DFT results

| formula | symmetry | case | method | result |
|---|---|---|---|---|
| WC-type MoC | - | - | DFT (PBEsol) | softest optical mode frequency at q = 0 (negative if unstable) 547.4 cm-1 |
| Hf5Ta | P-62m | - | PET-OMat-S (machine-learned potential) | softest optical mode frequency at q = 0 (negative if unstable) 61.56 cm-1 |
| Sc3N2 | P-3m1 | - | PET-OMAD-S (machine-learned potential) | softest optical mode frequency at q = 0 (negative if unstable) 146.0 cm-1 |
| HfTi2O | Cmmm | - | DFT (PBEsol) | softest optical mode frequency at q = 0 (negative if unstable) 155.9 cm-1 |
| KNaTl2I4 | P2/m | +3% uniaxial strain along [100] | r2SCAN meta-GGA | softest optical mode frequency at q = 0 (negative if unstable) 22.28 cm-1; ε_∞ (isotropic average) 3.849; direction-averaged n(0) 1.962 |
| BaRhGa3 | I4mm | - | DFT (PBEsol) | softest optical mode frequency at q = 0 (negative if unstable) 73.96 cm-1; phonon-limited in-plane resistivity ρ_ab at room temperature 27.88 micro-ohm cm; phonon-limited resistivity along the c axis at room temperature 54.78 micro-ohm cm; λ_ep 0.693; electron mean free path at room temperature 4.351 nm |
| In2AlN3 | Fmm2 | - | PET-OMAD-S (machine-learned potential) | softest optical mode frequency at q = 0 (negative if unstable) -219.1 cm-1 |
| CdAlBiS | R3m | - | MACE-MPA-0+D3(BJ) (machine-learned potential) | softest optical mode frequency at q = 0 (negative if unstable) 45.07 cm-1 |
| Pb4Mg2S3Se3 | C2/m | - | MACE-MPA-0 (machine-learned potential) | softest optical mode frequency at q = 0 (negative if unstable) -88.23 cm-1 |
| TiNbMoPt | F-43m | with the lattice vectors of TiNbMoCo | HSE06 hybrid DFT | softest optical mode frequency at q = 0 (negative if unstable) 168.1 cm-1 |
| Al4AsSb3 | Pmm2 | - | r2SCAN meta-GGA | softest optical mode frequency at q = 0 (negative if unstable) 66.19 cm-1; direction-averaged lattice contribution to the thermal conductivity at room temperature 40.97 W m⁻¹ K⁻¹; average lattice thermal conductivity of the isotopically pure crystal at room temperature 42.29 W m⁻¹ K⁻¹ |
| PtAg3 | P63/mmc | - | PET-OMAD-S (machine-learned potential) | softest optical mode frequency at q = 0 (negative if unstable) 72.91 cm-1 |
| HfFe5 | F-43m | uniaxial [110] strain of +3.6% | DFT (PBEsol) | softest optical mode frequency at q = 0 (negative if unstable) 148.3 cm-1 |
| cinnabar-type CdTe | - | uniaxial [1-100] strain of -0.5% | r2SCAN meta-GGA | softest optical mode frequency at q = 0 (negative if unstable) 16.55 cm-1 |
| Ag2ZnGeTe4 | I-42m | - | PET-OMat-S (machine-learned potential) | softest optical mode frequency at q = 0 (negative if unstable) 35.29 cm-1 |
| SrCaBr2 | R-3m | - | r2SCAN meta-GGA | softest optical mode frequency at q = 0 (negative if unstable) 40.06 cm-1 |
| NaIrSe2 | R-3m | - | GAM | softest optical mode frequency at q = 0 (negative if unstable) 83.56 cm-1 |
| Sb2O3 | P31c | - | HSE06 hybrid DFT | softest optical mode frequency at q = 0 (negative if unstable) 46.19 cm-1 |
| CaFe2Si2N | I4/mmm | - | MACE-MPA-0 (machine-learned potential) | softest optical mode frequency at q = 0 (negative if unstable) 120.7 cm-1 |
| Au2In | Cmcm | - | DFT-LDA | softest optical mode frequency at q = 0 (negative if unstable) -34.03 cm-1 |
| HfNCl | Pmmn | - | r2SCAN+D3(BJ) | softest optical mode frequency at q = 0 (negative if unstable) 90.84 cm-1; direction-averaged lattice contribution to the thermal conductivity at room temperature 15.35 W m⁻¹ K⁻¹; average lattice thermal conductivity of the isotopically pure crystal at room temperature 15.72 W m⁻¹ K⁻¹ |
| cubic RbMgCl3 | - | biaxially strained by +1% in the (110) plane, cell otherwise fixed | r2SCAN+D4 | softest optical mode frequency at q = 0 (negative if unstable) 69.83 cm-1; ε_∞ (isotropic average) 2.698; direction-averaged n(0) 1.643 |
| tetragonal HfO2 | - | +5.4% [001]/[110] shear strain | HSE06 hybrid DFT | softest optical mode frequency at q = 0 (negative if unstable) 92.97 cm-1 |
| Ag2Se | Cmcm | - | DFT (PBEsol) | softest optical mode frequency at q = 0 (negative if unstable) 22.32 cm-1 |
| MgIr3 | Imm2 | -2.25% biaxial strain in the (001) plane, other dimensions held | r2SCAN meta-GGA | softest optical mode frequency at q = 0 (negative if unstable) 125.8 cm-1 |
| Sn3Si5 | I-42m | - | DFT-LDA | softest optical mode frequency at q = 0 (negative if unstable) 74.62 cm-1 |
| Al2In2PAsSb2 | Fmm2 | uniaxial [100] strain of +1% | r2SCAN meta-GGA | softest optical mode frequency at q = 0 (negative if unstable) 64.16 cm-1 |
| Ga4P2AsSb | P3m1 | - | MACE-MPA-0 (machine-learned potential) | softest optical mode frequency at q = 0 (negative if unstable) 44.40 cm-1 |
| CsCaInBr2Cl4 | C2 | - | r2SCAN meta-GGA | softest optical mode frequency at q = 0 (negative if unstable) 31.19 cm-1; ε_∞ (isotropic average) 2.557; direction-averaged n(0) 1.599 |
| hexagonal ZrO | - | +1.8% [0001]/[1-100] shear strain | DFT (PBEsol) | softest optical mode frequency at q = 0 (negative if unstable) 189.3 cm-1 |
| Na2BaSrBi2 | P-4m2 | - | N12 | softest optical mode frequency at q = 0 (negative if unstable) 41.91 cm-1 |
| HfZr2Pt3Sn3 | Amm2 | on the lattice of HfZr2Pt3Zn3 | PET-OMAD-S (machine-learned potential) | softest optical mode frequency at q = 0 (negative if unstable) 70.25 cm-1 |